{"formula": "a-WO3 vs. a-HfO2 substrate pair (the former modeling W native oxide with 4.1 OH/nm², the latter with 6.7 OH/nm²)", "case": "initial uptake of tetrakis(dimethylamido)hafnium after the inhibitor trimethoxy(propyl)silane (100 Pa; a layer with a one-molecule gap in each cell wherever it stays), at 10 Pa precursor", "xc": "transition-state theory on r2SCAN+rVV10 (no better than guessing on published processes)", "remark": "this method missed its lab check on sticking probabilities; first steps on ideal surfaces, not a film's selectivity; one patch of a glass that a learned potential made; the limits are for a further step that takes 1 s or no time; this approach missed its lab check on selectivity; uptake on oxidised W is rough", "lower limit of log10(uptake rate on oxidized W / uptake rate on HfO2) at 150 °C": 2.2, "upper bound of the log10 uptake-rate ratio of oxidised W to HfO2 at 150 °C": 9.7}